DFT results

Rh2CoAl3 (P4/mmm), (110) surface, 8.3 Å film | HSE (remark: doubtful) | work function: 4.8 eV
intermetallic WIr<sub>2</sub>Rh (Amm2), neutral tungsten vacancy (V<sub>W</sub>) (site 1 of 2), 32-atom cell, chemical potentials of the pure elements | GGA-PBEsol | defect formation energy: 3.1 eV